Computed values

## Al3Pt in Pm-3m, No. 221
MACE-MPA-0 (machine-learned potential) results
atomic volume: 14.8 Å³ per atom

## ordered Ge0.5Si0.5O2 in C2221, No. 20
DFT-PBEsol results
atomic volume: 13.5 Å³ per atom